beta-Ga2O3 (C2/m), In on Ga's site next to a vacancy of O, charge +1, spin 1/2, on the Ga site with 4 O at a mean 1.84 Å and the O site with 3 Ga at a mean 1.91 Å, about Cs symmetry, nucleus: O with 2 Ga at 1.82 to 1.92 Å and 1 In at 2.05 Å, 2.05 Å from the atom with the most spin, mean of 2 alike by r2SCAN on HSE06 geometries (remark: this charge is never the stable one) -> quadrupolar coupling constant χ of oxygen-17 6.41 MHz, ∫(ρ↑ − ρ↓) dV over the atom's Voronoi cell 0.061 electrons
alpha-quartz SiO2, K interstitial (K_i), charge 0, spin 1/2, about C1 symmetry, nucleus: O with 2 Si at 1.60 to 1.61 Å, 3.59 Å from the atom with the most spin, mean of 2 alike by r2SCAN on HSE06 geometries (remark: this charge is never the stable one) -> quadrupolar coupling constant χ of oxygen-17 -5.27 MHz, ∫(ρ↑ − ρ↓) dV over the atom's Voronoi cell 0.031 electrons
ferroelectric orthorhombic HfO2, N-N pair (N_O–N_O), charge -1, spin 1/2, on the O site with 3 Hf at a mean 2.10 Å and the O site with 4 Hf at a mean 2.18 Å, about C1 symmetry, nucleus: O with 3 Hf at 2.02 to 2.16 Å, 2.71 Å from the atom with the most spin by r2SCAN on HSE06 geometries (remark: this charge is never the stable one; the electron may be partly the host's own) -> quadrupolar coupling constant χ of oxygen-17 1.74 MHz, ∫(ρ↑ − ρ↓) dV over the atom's Voronoi cell 0.032 electrons
cubic Y2O3 (Ia-3), Ca on Y's site next to N on O's site, charge +1, spin 1/2, on the Y site with 6 O at a mean 2.28 Å, about C1 symmetry, nucleus: O with 4 Y at 2.22 to 2.35 Å, 3.01 Å from the atom with the most spin by r2SCAN on HSE06 geometries (remark: the sign means little, as η is near 1) -> quadrupolar coupling constant χ of oxygen-17 -0.63 MHz
m-ZrO2, F-Al pair (F_O–Al_Zr), charge +1, spin 1/2, on the O site with 3 Zr at a mean 2.09 Å, about C1 symmetry, nucleus: O with 1 Al at 1.98 Å and 3 Zr at 2.15 to 2.34 Å, 2.68 Å from the atom with the most spin by r2SCAN on HSE06 geometries (remark: a lower, rearranged state exists) -> quadrupolar coupling constant χ of oxygen-17 1.09 MHz, ∫(ρ↑ − ρ↓) dV over the atom's Voronoi cell 0.028 electrons
ordered Hf0.5Zr0.5O2 (Pc), vacancy-Y pair (Va_O–Y_Hf), polar orthorhombic phase, Hf and Zr in alternate (001) planes, charge 0, spin 1/2, on the O site with 2 Hf and 1 Zr at a mean 2.11 Å, about C1 symmetry, nucleus: O with 2 Hf at 2.08 to 2.34 Å and 2 Zr at 2.17 to 2.22 Å, 2.22 Å from the atom with the most spin by PBEsol on HSE06 geometries (remark: the sign means little, as η is near 1) -> quadrupolar coupling constant χ of oxygen-17 0.94 MHz
alpha-Al2O3 (R-3c), Ta interstitial (Ta_i), charge +1, spin 1, about S6 symmetry, nucleus: O with 4 Al at 1.84 to 1.98 Å, 4.29 Å from the atom with the most spin, mean of 6 alike by PBEsol on HSE06 geometries (remark: the sign means little, as η is near 1) -> quadrupolar coupling constant χ of oxygen-17 2.07 MHz